Simulation summary

Within TM, Lu2ZrIn (P4/mmm, #123) (using the Sc2ZrIn cell parameters) (remark: doubtful: the cell isn't fully relaxed) is found to have a theoretical energy band gap of 0.00 eV.
Ti2MoGa2 (C2/m, #12) was studied in hybrid DFT (HSE06) (remark: doubtful: it relaxed to a cell whose proportions differ from the given one's by over 8%), where its theoretical energy band gap equals 0.00 eV.
Within r²SCAN+SOC, Zr2TaC2 (C2/c, #15) is found to have a theoretical energy band gap of 0.00 eV.
Within WC, ordered AlP0.6Sb0.4 (I-4m2, #119) is found to have a theoretical energy band gap of 0.68 eV.
Within hybrid DFT (HSE06), RbLiWO4 (I-4, #82) (using the CsLiWO4 cell parameters) is found to have a theoretical energy band gap of 6.05 eV.
Within DFT (r2SCAN), ordered PbS0.5Se0.25Te0.25 (I-4m2, #119) (P = 1.5 GPa) is found to have a theoretical energy band gap of 0.32 eV.
Within hybrid DFT (HSE06), ordered In0.25Ga0.75P0.5Sb0.5 (R3m, #160) (+4.5% [11-20]/[1-100] shear strain) is found to have a theoretical energy band gap of 0.00 eV.
Within HSE06+D3, CO2 (Pnma, #62) (P = 1 GPa) is found to have a theoretical energy band gap of 8.46 eV.
Within hybrid DFT (HSE06), Ti3Pt3Pb2Si (P3m1, #156) (using the Ti3Pt3Ge2Si cell parameters) is found to have a theoretical energy band gap of 1.28 eV.
SrAgSi3 (I4mm, #107) (using the SrAgGe3 cell parameters) was studied in hybrid DFT (HSE06), where its theoretical energy band gap equals 0.00 eV.
BaSrBi2O2Se3 (Cm, #8) was studied in HSE12s, where its theoretical energy band gap equals 1.82 eV.
Within hybrid DFT (HSE06), Mg2PdIn (P4/mmm) is found to have a theoretical energy band gap of 0.00 eV.
Within DFT-PBEsol, Ca2PtAuP2 (P-6m2) (+4.5% biaxial strain in the (001) plane, other dimensions held) is found to have a theoretical energy band gap of 0.00 eV.
Within HISS, MoSTe (P-6m2, #187) is found to have a theoretical energy band gap of 0.00 eV.
Within r²SCAN+D3(BJ), AuSeCl (P-1, #2) (using the AuSCl cell parameters) is found to have a theoretical energy band gap of 0.60 eV.
ordered Fe3Al0.5Ga0.5Ge2 (Immm, #71) was studied in hybrid DFT (HSE06), where its theoretical energy band gap equals 0.00 eV.